Computed values

compound	symmetry	method	result
Cs3PaPu2Se6	C2/m	r2SCAN+rVV10	local magnetic moment on Pa 1.09 μB; local magnetic moment on Pu 5.10 μB
Zn₂VTi₅	I4/mmm, tetragonal	r2SCAN meta-GGA	local magnetic moment on V -1.70 μB
GaNiTi	P6̄2m, hexagonal	r2SCAN meta-GGA	local magnetic moment on Ti 0.20 μB
RhAgRbF₆	P312, trigonal	r2SCAN meta-GGA	local magnetic moment on Ag 0.09 μB; local magnetic moment on Rh 0.52 μB; local magnetic moment on F 0.04 μB
NpSe₂O₆	P2₁/c, monoclinic	r2SCAN+U	local magnetic moment on Np 2.63 μB
Ir2NiSi	I4/mcm	r2SCAN meta-GGA	local magnetic moment on Ir 0.09 μB; local magnetic moment on Ni 0.40 μB
Bi₂MgEuBa	Cmc2₁, orthorhombic	r2SCAN+rVV10	local magnetic moment on Eu 6.91 μB
CuCs₂I₂Br₄	I4/mmm, tetragonal	r2SCAN+rVV10	local magnetic moment on Cu 0.44 μB; local magnetic moment on Br 0.10 μB